r2SCAN meta-GGA run on Ti3SiC2 (space group P63/mmc), Bi replacing C finished: Bader charge on Bi = -0.75 e, atomic magnetic moment of bismuth = 0 μB, V_rel = 25.8 Å3, shortest Bi-Ti interatomic distance = 2.45 angstrom, shortest Bi-C interatomic distance = 3.12 angstrom
r2SCAN meta-GGA run on TaB2 (space group P6/mmm), Bi replacing Ta finished: Bader charge on Bi = 1.16 e, atomic magnetic moment of bismuth = 0 μB, V_rel = 11.6 Å3, shortest Bi-B interatomic distance = 2.52 angstrom, shortest Bi-Ta interatomic distance = 3.13 angstrom
r2SCAN meta-GGA run on HfN (space group Fm-3m), vacancy-assisted Bi migration, on Hf's site, paired with a vacancy of Hf finished: bismuth Bader net charge in the minimum-energy state = 1.48 e, Bi magnetic moment in the lowest-energy configuration = 0 μB, relaxation volume in the lowest-energy state = 7.0 Å3, shortest Bi–N interatomic distance in the most stable configuration = 2.24 angstrom